DFT results

HgS2V (Pmc2_1), ISPIN = 1; HSE06+D3(BJ) (remark: doubtful: it includes the strain energy of another functional's geometry); relative energy vs. FM start: 253.1 meV per V atom
AgFRaS (P4/nmm); r²SCAN; G_Hill: 24.42 GPa; Hill-averaged Young's modulus: 63.91 GPa; elastic constant C11: 96.91 GPa; elastic constant C12: 30.42 GPa; elastic constant C13: 44.48 GPa
OsPt3Si4Y2 (P-4m2), (001) in-plane biaxial strain of +1.2%; r²SCAN; lattice parameter along the a axis: 4.176 Å; lattice parameter c: 9.810 Å; density ρ: 10.34 g/cc; mean nearest-neighbor separation: 2.571 Å; shortest Si–X distance (X in the first shell): 2.403 Å; distance from Si to its farthest first-shell neighbor: 2.446 Å
MoNb2Ti (P4/mmm); r²SCAN; bulk elastic modulus: 169 GPa